Calculated properties

ruthenium monosilicide in Pm-3m, Cr$_\text{i}$ migration by r²SCAN => local magnetic moment on Cr in the most stable configuration 2.78 μ_B, defect relaxation volume in the ground state 25.6 Å^3, closest Cr-Ru contact in the lowest-energy structure 2.60 Å, closest Cr-Si contact in the lowest-energy structure 2.63 Å
Mo3Si in Pm-3n, Cr migration by the vacancy mechanism, on Mo's site, paired with a vacancy of Mo by RPBE on r2SCAN geometries => local magnetic moment on Cr in the most stable configuration 0 μ_B
molybdenum phosphide in P-6m2, vacancy-mediated Cr diffusion, on the Mo sublattice, in a pair with one Mo vacancy by PBEsol on r2SCAN geometries => transition-state chromium magnetic moment 0 μ_B